DFT results

Calculations on chemical (antisite) disorder in Al2Ca intermetallic in Fd-3m, #227 (long-range order parameter 0.76, where 1 is ordered and 0 random) with GGA-PBEsol yield a minimum interatomic distance r_min for Ca-Ca pairs of 3.04 angstrom, a minimum interatomic distance r_min for Ca-Al pairs of 2.83 angstrom and a minimum interatomic distance r_min for Al-Al pairs of 2.53 angstrom.